Calculated properties

According to TASK, an O vacancy with added 2 H near the interface of orthorhombic Hf0.5Zr0.5O2(100) on amorphous SiO2 (0.3 Å into the orthorhombic Hf0.5Zr0.5O2 from interface 1) (remark: one site in one model; the same calculation in HSE06 missed its lab check) has a transition level above valence band of orthorhombic Hf0.5Zr0.5O2 (+2/0) of 3.51 eV and a transition level above valence band of orthorhombic Hf0.5Zr0.5O2 (0/-2) of 4.38 eV.